IrCoNiAl3 (space group Amm2), (010) surface, 4.1 Å film | HSE06 hybrid DFT | calculated band gap: 0.00 eV
Na3Sr3La3O2F16 (space group P1), far pair | MS1 | net spin moment of the cell: 2 μB | largest spin moment on one atom: 0.731 μB
Sr2Ni3AuSb4 (space group #21), Si substituting for Sb (site 1 of 3), 1 in 12 | optB88-vdW (remark: doubtful: it includes the strain energy of another functional's geometry) | substitution energy: -0.03 eV
PbSnSSe (space group Cm) | HSE06 hybrid DFT | shortest distance between two atoms: 2.552 Å
Y2Hf2N3 (space group C2/m), (001) surface, 5.5 Å film | r2SCAN+SOC | density of states within about 0.2 eV of the Fermi level: 0.713 states/eV per atom
Ti2W3 (space group R-3m), (0001) surface, 4.6 Å film | r2SCAN meta-GGA | work function: 3.51 eV
Zr2PtGeSi (space group #12) | r2SCAN meta-GGA | density: 9.090 g/cm³ | mean distance to the nearest neighbour: 2.581 Å | lattice constant a: 10.33 Å | lattice constant b: 3.968 Å | lattice constant c: 9.654 Å | β of the conventional cell: 118.0 °
Ca3LaZn8 (space group #143), neutral Ca vacancy (next to 3 Ca, 1 La and 12 Zn), 36-atom cell, from the pure elements | PET-MAD-S 1.6 (machine-learned potential) | formation energy: 1.36 eV
rock-salt plutonium monoantimonide, (001) surface plane, 9.2 Å film | r2SCAN meta-GGA | density of states within about 0.2 eV of the Fermi level: 0.604 states/eV per atom | spin polarisation near the Fermi level: 92.81 % | largest spin moment on one atom: 5.109 μB
InGaAl3P5 (space group #44), (100) surface plane, 3.9 Å film | HSE06 hybrid DFT | surface energy: 0.71 J/m2
Nb14WZn (space group P4/mmm), neutral W-on-Nb antisite (site 2 of 5), 32-atom cell, from the pure elements | r2SCAN meta-GGA | formation energy: 0.08 eV
CoRuPt2Ni3 (space group Imm2) | r2SCAN meta-GGA | calculated band gap: 0.00 eV
Cs2PoCl2Br4 (space group #139), (101) surface plane, 12.5 Å film | HSE06 hybrid DFT | electron affinity: 3.24 eV
Sr2ZrMnO6 (space group Fm-3m), K substituting for Sr, 1 in 8 | vdW-DF-C09 (remark: not the ground state) | net spin moment of the cell: 11 μB | largest spin moment on one atom: 2.373 μB
SrPtGa3 (space group #107), Ag substituting for Pt, 1 in 5 | HISS | density of states within about 0.4 eV of the Fermi level: 0.339 states/eV per atom
In2GaAlN4 (space group P-42m) | MVS | calculated widest gap near the Fermi level: 1.504 eV | calculated gap between filled and empty levels: 1.504 eV
YSc3BiTe3 (space group #38) | r2SCAN meta-GGA | volume: 27.0 Å³/atom
kesterite CZGS (space group #82), Ru substituting for Zn, 1 in 4 | DFT (PBEsol) | substitution energy: 2.48 eV
In2Al2PSb3 (space group #115) | HSE06 hybrid DFT | calculated widest gap near the Fermi level: 1.063 eV | calculated gap between filled and empty levels: 1.063 eV
wurtz-stannite copper zinc silicon sulfide, I substituting for S (site 1 of 3), 3.12% I | HSE06 hybrid DFT | calculated widest gap near the Fermi level: 1.506 eV | calculated gap between filled and empty levels: 0.933 eV | net spin moment of the cell: 1 μB | largest spin moment on one atom: 0.257 μB [experiment: undoped Cu2ZnSiS4 (orthorhombic, wurtzite-derived, Pmn21): band gap = 2.94 eV]
Au2AgZn4 (space group #166) | HSE06 hybrid DFT (remark: doubtful: it includes the strain energy of another functional's geometry) | formation energy: -0.18 eV/atom
Al4Se3S3 (space group Cm) | PET-OMat-S+D3(BJ) (machine-learned potential) | formation energy: -0.98 eV/atom
NiAgZn4, (100) film, about 13 Å thick ({001} on the underlying tetragonal axes), with Li for the outermost Zn | DFT (PBEsol) | mean distance to the nearest neighbour: 2.523 Å | height between the outermost atoms: 11.61 Å | distance from a replaced site to the nearest atom of the rest of the film: 2.566 Å
NbIrIn (space group P-62m), (10-10) surface, 13.3 Å film | DFT (PBEsol) | work function: 4.51 eV